Calculated properties

Q: What does optB88-vdW//rev-vdW-DF2 give for the reaction Mo(CH2CHCH2)Cp(CO)2* + H* → Mo(CH2CHCH2)(CO)2* + CpH* on Mo(110) (remark: the same calculation in rev-vdW-DF2 missed its lab check; only an estimate, as no saddle converged)?
A: The activation barrier with respect to the separately adsorbed reactants is 2.82 eV.

Task: estimate the rev-vdW-DF2 result for the conversion of adsorbed CCH₂CH₂CCCH₂CHC and adsorbed oxygen into adsorbed CCH₂CH₂CCCHCHC and adsorbed OH on Ru(0001) (remark: this method missed its lab check).
Answer: activation barrier with respect to the separately adsorbed reactants 1.58 eV